## Cs3CuSi2Te2S4 (C2/c, #15)
r²SCAN+rVV10 results
bulk modulus B: 17 GPa

## double perovskite LiBa2ReO6
r2SCAN meta-GGA results
bulk modulus B: 94 GPa